First-principles data

With PBE+D2, we obtain for TiMoS$_2$Se$_2$ (P3m1) a density of states within about 0.4 eV of the Fermi level of 0.272 states/eV per atom.

Calculations on the neutral Al vacancy (next to 6 Al and 8 Cu) in CoCu$_2$Al$_3$ (P4/mmm) (periodic cell with 24 atoms) with DFT (LDA) yield a density of states within about 0.4 eV of the Fermi level of 0.342 states/eV per atom, a spin polarisation near the Fermi level of -0.33 %, a net spin moment of the cell of 1.974 μB and a largest spin moment on one atom of 0.516 μB.

With WC, we obtain for the neutral Hf vacancy in HfZr$_2$N$_3$ (P$\bar{3}$m1) (periodic cell with 24 atoms) (remark: doubtful) a density of states within about 0.4 eV of the Fermi level of 0.256 states/eV per atom.

With DFT (LDA), we obtain for a neutral Al-on-Y antisite in YAlSi (Cmcm) (periodic cell with 36 atoms) a density of states within about 0.4 eV of the Fermi level of 0.350 states/eV per atom.

Calculations on a neutral Mg-on-In antisite (next to 6 In and 6 Zr) in MgZrInC (P-6m2) (32-atom cell) with rev-vdW-DF2 yield a density of states within about 0.4 eV of the Fermi level of 0.342 states/eV per atom.

With DFT-PBE, we obtain for TaNbAl6 (P4/mmm) a density of states within about 0.4 eV of the Fermi level of 0.170 states/eV per atom.

Calculations on a neutral Hf-on-Zr antisite (next to 6 N) in Hf$_3$Zr$_3$CN$_5$ (P2/m) (periodic cell with 24 atoms) with DFT-PBEsol yield a density of states within about 0.4 eV of the Fermi level of 0.286 states/eV per atom.

With r²SCAN+D3(BJ), we obtain for a neutral Nb-on-W antisite (next to 3 S and 3 Se) in Nb$_2$W$_2$S$_5$Se$_3$ (P3m1) (periodic cell with 48 atoms) (remark: doubtful: the cell isn't fully relaxed) a density of states within about 0.4 eV of the Fermi level of 0.414 states/eV per atom.

Calculations on TaSn$_2$S$_6$ (P$\bar{3}$m1) with r²SCAN+SOC yield a density of states within about 0.4 eV of the Fermi level of 0.203 states/eV per atom.

With DFT-PBE, we obtain for P substituting for N in ZrN (P63/mmc) (5.56% P) (remark: doubtful: the k-mesh, or the interpolation on it, may be too coarse) a density of states within about 0.4 eV of the Fermi level of 0.382 states/eV per atom.

With DFT-PBEsol, we obtain for Pb on the Al site (next to 6 Al, 4 Cu and 4 Ru) in RuCu$_2$Al$_3$ (Pmma) (site fraction 1/12) a density of states within about 0.4 eV of the Fermi level of 0.349 states/eV per atom.

With DFT-r2SCAN, we obtain for As substituting for C in Ti3C2F (P-4m2) (1 in 8) a density of states within about 0.4 eV of the Fermi level of 0.607 states/eV per atom.